Calculated properties

- HfRhPdSn (No. 216), neutral Hf-site vacancy, supercell of 32 atoms: rev-vdW-DF2 N(E) within ~0.4 eV of EF 0.623 states/eV per atom
- Ba2Zn3In4Sn (P-4m2), neutral Zn-on-In antisite (site 2 of 3), 30-atom cell: r2SCAN+SOC N(E) within ~0.4 eV of EF 0.364 states/eV per atom
- PtAg₅ (No. 123), neutral Ag-site vacancy (site 2 of 3), supercell of 24 atoms: r2SCAN+D3(BJ)-ATM N(E) within ~0.4 eV of EF 0.347 states/eV per atom
- Mg₂RuPt₉ (No. 123), Pd dopant on a Ru site, site fraction 1/4: r²SCAN N(E) within ~0.4 eV of EF 0.905 states/eV per atom
- CaPd₂Sb (No. 62), Sr dopant on a Ca site, site fraction 1/8: r2SCAN+SOC N(E) within ~0.4 eV of EF 0.303 states/eV per atom
- In₄AlN₃P₂ (No. 160), C dopant on a N site (next to 4 In), with 11.1% carbon: GGA-PBEsol N(E) within ~0.4 eV of EF 0.099 states/eV per atom
- Pd₂In₃ (No. 164), Ti dopant on an In site (11-fold site), with 11.1% titanium: GGA-PBEsol N(E) within ~0.4 eV of EF 0.412 states/eV per atom
- TaPt₃S₄Se₄ (No. 156), neutral Pt-site vacancy (site 1 of 3), supercell of 36 atoms: TM N(E) within ~0.4 eV of EF 0.431 states/eV per atom
- Ni₅Ga₂Si (No. 139), neutral Si-site vacancy, supercell of 32 atoms: GGA-PBEsol (remark: doubtful: the average over energy may be far from the value at the Fermi level itself, and can even change the other way) N(E) within ~0.4 eV of EF 0.799 states/eV per atom
- CaNiGe (P4/nmm), In substituting for Ge, 1 in 8: GGA-PBEsol N(E) within ~0.4 eV of EF 0.697 states/eV per atom
- Ag₄Cu (No. 139), neutral Ag-site vacancy (next to 8 Ag and 4 Cu), supercell of 25 atoms: GGA-PBEsol N(E) within ~0.4 eV of EF 0.270 states/eV per atom
- Ba₄Ag₃Ga (No. 25), neutral Ba-site vacancy (next to 6 Ag and 1 Ga), supercell of 32 atoms: GGA-PBEsol N(E) within ~0.4 eV of EF 0.781 states/eV per atom
- Sc₈Ta (No. 139), neutral Sc interstitial, supercell of 27 atoms: r²SCAN N(E) within ~0.4 eV of EF 1.285 states/eV per atom
- Fe₆Co₃Pt₂Ni (No. 99), Cu dopant on a Co site (14-fold site), with 16.7% copper: GGA-PBEsol N(E) within ~0.4 eV of EF 0.905 states/eV per atom, DOS spin polarization near EF -50.05 %, cell spin magnetic moment 43.43 Bohr magnetons, largest local magnetic moment (spin contribution) 2.892 Bohr magnetons
- NbSi2C3 (Cm), B substituting for C (next to 2 Nb and 2 Si), 1 in 15: LDA N(E) within ~0.4 eV of EF 0.304 states/eV per atom
- Y2PTe (R3m): LDA (VWN) N(E) within ~0.4 eV of EF 0.438 states/eV per atom
- Mg₆Pd₂Zn (No. 164), Cd dopant on a Mg site (next to 3 Mg, 3 Pd and 1 Zn), site fraction 1/24: GGA-PBEsol N(E) within ~0.4 eV of EF 0.300 states/eV per atom
- W₂Mo (No. 65), neutral Mo-site vacancy, supercell of 24 atoms: r²SCAN N(E) within ~0.4 eV of EF 0.514 states/eV per atom
- Ni3Ti-type TiPt₃, Au dopant on a Pt site (site 1 of 2), site fraction 1/24: HSEsol N(E) within ~0.4 eV of EF 0.268 states/eV per atom
- WMn2 (Fd-3m), neutral W-on-Mn antisite, 24-atom cell: LAK N(E) within ~0.4 eV of EF 1.130 states/eV per atom
- CoNi₃Cu₂Al₆ (No. 38): LDA N(E) within ~0.4 eV of EF 0.393 states/eV per atom
- NaCd7O8 (P4/mmm), far pair: HSE N(E) within ~0.4 eV of EF 0.430 states/eV per atom
- Ca2AgTeO6 (P1), F substituting for O (site 4 of 6), 1 in 18: HSE03 (remark: doubtful: the cell isn't fully relaxed) N(E) within ~0.4 eV of EF 0.090 states/eV per atom
- ScRu₂RhGa₄ (No. 166): r²SCAN N(E) within ~0.4 eV of EF 0.334 states/eV per atom
- Mo2CoNiGe2 (Pmc21): GGA-PBEsol N(E) within ~0.4 eV of EF 0.894 states/eV per atom, mixing enthalpy with respect to Pnma MoCoGe and Pnma MoNiGe 9.391 meV per atom
- NiAl₇ (No. 225), Si dopant on an Al site (next to 12 Al), site fraction 1/28: GGA-PBEsol N(E) within ~0.4 eV of EF 0.425 states/eV per atom
- Y₂CSe (No. 194), neutral C-site vacancy, supercell of 32 atoms: GGA-PBEsol N(E) within ~0.4 eV of EF 0.247 states/eV per atom
- Sc₆RuIr₄ (No. 71): GGA-PBEsol N(E) within ~0.4 eV of EF 0.448 states/eV per atom, Hill-averaged shear modulus GH 62.69 GPa, modulus of elasticity (Hill average) 164.7 GPa, ω_max(Γ) of the simulation cell 313.8 cm⁻¹, mixing enthalpy with respect to Immm Sc₆Ir₅ and Immm Sc₆Ru₅ -10.26 meV per atom, Poisson's ratio (Hill) 0.314
- La₂IrRhP₂O₂ (No. 115), neutral O-site vacancy (site 2 of 2), supercell of 32 atoms: optB88-vdW N(E) within ~0.4 eV of EF 0.507 states/eV per atom
- PtPd₂Al (No. 140), Ag dopant on a Pt site, site fraction 1/8: AM05 N(E) within ~0.4 eV of EF 0.554 states/eV per atom
- Hf₉TiIn₂ (No. 123): HSE N(E) within ~0.4 eV of EF 0.787 states/eV per atom
- r-TiAl₂, vanadium dopant on a Ti site, site fraction 1/8: r²SCAN N(E) within ~0.4 eV of EF 0.458 states/eV per atom